Calculated properties

DFT-r2SCAN run on cubic TiC (titanium carbide) (Fm-3m, no. 225), vanadium interstitial finished: Bader charge of V = 1.13 e, magnetic moment of V = 0 μB, relaxation volume = 21.6 Å³, shortest V-C distance = 1.87 Å, shortest V-Ti distance = 2.27 Å
rev-vdW-DF2//r²SCAN+rVV10 run on NiF2 (110) surface, reaction Ni* + 2 F* + TMEDA(g) → Ni vacancy + NiF2(TMEDA)(g) (TMEDA = tetramethylethylenediamine) at a top Ni atom (originally bonded to 5 F), 1.20 nm^2 surface supercell (remark: not checked against measurements; another spin state is close in energy) finished: overall reaction energy per atom removed = 2.23 eV
DFT-r2SCAN run on amorphous multicomponent oxide with In, Ga and Zn cations in a mole ratio of 3:1:1, O atom (neighbours In at 2.12 Å (which has 4 O), In at 2.21 Å (6 O), In at 2.26 Å (5 O), In at 2.27 Å (6 O); 2.71 Å from the defect) at an O vacancy holding one H (charge 0; as H on metal; the missing O was bonded to 3 In; nearest metals In at 2.0 Å, In at 2.1 Å, In at 2.1 Å, Ga at 3.5 Å and In at 3.8 Å) (remark: a learned potential made the glass; it may ionize in a larger cell; this form is never the stable one in HSE06) finished: net s spin on the atom (in its PAW sphere) = 0.007 electrons, net p spin on the atom (in its PAW sphere) = 0.046 electrons
DFT-HSE06 run on O vacancy with added H and F near the interface of nitrided SiO2 on the polar faces of 4H-SiC, nitrided a-SiO2 on 4H-SiC(0001), Si face, interface 1, 0.9 Å into the SiO2 (remark: one site in one model) finished: net spin moment (charge state +1) = 1 μB, largest Hirshfeld spin of one atom, on C (charge state +1) = 0.65 μB